PBE+D3 predicts that In$_3$Au$_2$AlSb$_6$ (C222) (remark: doubtful: it includes the strain energy of another functional's geometry) has a formation energy of 0.02 eV per atom.

RPBE+D3 gives Al6TeSe2S3 (Cm) (remark: doubtful: it includes the strain energy of another functional's geometry) a formation energy of -0.73 eV per atom.

PET-MAD-S 1.6 (machine-learned potential) gives CdAs (P6$_3$mc) a formation energy of 0.13 eV per atom.

GGA-PBE predicts that InGa2SbAs2 (P3m1) has a formation energy of -0.23 eV per atom.